Computed values

DFT (r2SCAN) predicts that BaPdSn2 [R-3m] has a Pd quadrupolar coupling constant CQ (absolute value) of 44.3 MHz, a highest zero-field quadrupole resonance frequency of the Pd nuclei of 13.3 MHz, a Vzz at the Sn nucleus of -1.90 ×10²¹ V/m² and a Sn quadrupolar asymmetry parameter ηQ of 0.00.